With r2SCAN+rVV10, we obtain for a free-standing (101) film of 6 cation layers cut from anatase (I41/amd) TiO2 (2×1 cell, bare, doped with 2 Sc for Ti and 1 O vacancy per 39 Å² cell, dopants in the outermost cation layer) (remark: not checked against measurements; the k-mesh can miss a band edge) an ionisation energy (face near the dopants) of 6.99 eV, an ionisation energy (far face) of 7.64 eV, an electron affinity (face near the dopants) of 4.40 eV, an electron affinity (far face) of 5.05 eV and a calculated band gap (counting any surface states) of 2.59 eV.
With RPBE//rev-vdW-DF2, we obtain for cyclo[CH₂CH₂CHCHCH]/Ni₂Al₃(101̄1) adsorption system (Al-terminated surface) (remark: the same calculation in rev-vdW-DF2 missed its lab check) a formation energy (against CH4(g) and H2(g)) of 5.06 eV.
Calculations on the surface reaction CH₃CH₂OH(ads) → CH₃CHOH(ads) + H(ads) on Cp-covered Ir(111) (1.9 Cp nm⁻²) (A = 1.61 nm²) with harmonic transition-state theory on rev-vdW-DF2 (remark: this method missed its lab check on clean surfaces' barriers; the layer has a lower arrangement that the search missed; any barrier to entering the layer is left out) yield a log10 of the reaction probability per collision from the gas (300 °C, if the layer doesn't block it) of -3.1.
Calculations on vacancy-assisted Ca migration in cubic zirconium mononitride [#225] (occupying the Zr lattice site, associated with a missing Zr atom) with r2SCAN meta-GGA (remark: this method missed its lab check) yield an activation energy of diffusion at a fixed vacancy concentration of 4.44 eV.